First-principles data

Compound	Space group	Functional	Formation energy [eV/atom]
rhombohedral caesium hexafluorotantalate (CsTaF6)	R-3, no. 148	HSE	-3.4
PrRhAs	I41md	r²SCAN	-1.2